[MACE-MPA-0 (machine-learned potential)] Si2GeSn (space group P3m1), (11-20) surface, 6.1 Å film, hydrogen-capped: surface energy referenced to the bulk and molecular H2 = 0.156 J/m2
[GGA-PBE] ScInAl2O6 (scandium indium aluminum oxide) (space group R3, No. 146): hole effective mass m_h* harmonically averaged over directions = 2.027 m_e, shear modulus (VRH average) = 95.48 GPa, Young's modulus (Voigt–Reuss–Hill average) = 241.9 GPa, largest normal-mode wavenumber at the simulation cell's Brillouin-zone center = 666.3 cm^-1, energy relative to the composition-weighted average of InAlO3 and ScAlO3 in their R3c forms = 4.395 meV per atom, Voigt-Reuss-Hill Poisson ratio ν_VRH = 0.267
[r2SCAN meta-GGA] Ga3AlO6 (space group R3), neutral O vacancy (site 2 of 2), 40-atom cell: average displacement of first-nearest-neighbor atoms away from the defect site = -0.066 Å, maximum host-atom displacement = 0.468 Å
[DFT-LDA] MoSeTe (space group P-3m1) (remark: doubtful: it includes the strain energy of another functional's geometry): formation energy from the elements = -0.49 eV/atom